Formula	System	Theory	Remark	Harmonic wavenumber [cm-1]	Harmonic wavenumber with D in place of H [cm-1]
Q³ α-cristobalite SiO$_2$(101) surface (4.9 SiOH nm⁻²)	band of the antisymmetric B-O stretch of OH bonded to B (one mode per cell) at the reacting site before the step B-O-H* + Hf(NMe2)4 → B-O-Hf(NMe2)3* + HNMe2 (earlier: BCl3 binds at O-H and loses Cl as HCl, then H2O replaces the grafted group's Cl with OH, releasing HCl (twice)), computational cell 1.6 nm² in area	r²SCAN+rVV10	such values missed their lab check in r2SCAN+rVV10	1368	1354